Computed values

crystal  space group  method  remark  magnetic moment [μB/atom]
ZrBi3  I4/mcm, #140  r²SCAN+D4  the magnetic order is undecided  0.1
Ag2Hg2InV3O12  Cc, #9  r²SCAN  -  0.0
HfCu2Si2  I4/mmm, #139  r²SCAN  -  0.0
SmFeC2  Amm2, #38  r²SCAN  4f moments left out  0.0
AcAl3Te6  P4/ncc, #130  r²SCAN+rVV10  -  0.0
Al8V7SiO28  P1, #1  HSE06  the magnetic order is undecided  0.2
Ba3Sc2N4  C2/c, #15  r²SCAN  -  0.0
ScHf2ZrC2N2  R-3m, #166  r²SCAN  -  0.0
ScFeSi  Pnma  r²SCAN  -  0.0
GaTiW3Si8N16  P-6m2  r²SCAN  -  0.0
AgBiS2  C2/c, #15  r²SCAN+rVV10  -  0.0
MnAl2B  Cmcm, #63  r²SCAN  -  0.0